compound	case	functional	remark	base-10 logarithm of the reaction probability per incident gas molecule at 300 °C, if not blocked by the layer
reaction (CH3)3CNH2* → CH3C(CH2)(CH3)NH2* + H* on Mo(110) with 1.1 toluene per nm² preadsorbed	cell cross-section 1.75 nm^2	harmonic transition-state theory on RPBE//rev-vdW-DF2	any barrier to entering the layer is left out; may be too fast, as any rise to the separated fragments isn't counted	-10.9
dissociation of adsorbed HCHO into adsorbed CH2 and O on Ru(0001) with 1.9 preadsorbed Cp ligands per nm²	cell cross-section 1.59 nm^2	harmonic transition-state theory on r2SCAN+rVV10//rev-vdW-DF2	the same calculation in rev-vdW-DF2 missed its lab check on clean surfaces' barriers; any barrier to entering the layer is left out	0.0
the reaction HCOOH* → HCOO* + H* on Rh(111) precovered with 1.3 (Cp) per nm²	1.57 nm² cell	harmonic transition-state theory on optB88-vdW//rev-vdW-DF2	the same calculation in rev-vdW-DF2 missed its lab check on clean surfaces' barriers; any barrier to entering the layer is left out	0.0
the reaction HCOOH* → CHOH* + O* on Ir(111) precovered with 1.9 acac per nm²	1.61 nm² cell, acac: acetylacetonate	harmonic transition-state theory on r2SCAN+rVV10//rev-vdW-DF2	the same calculation in rev-vdW-DF2 missed its lab check on clean surfaces' barriers; any barrier to entering the layer is left out	-5.2